Computed values

1. CoPt4 (space group I4/mmm), neutral Co vacancy defect, supercell of 25 atoms, under cobalt-rich conditions: PET-OMat-S (machine-learned potential) energy of formation 1.4 eV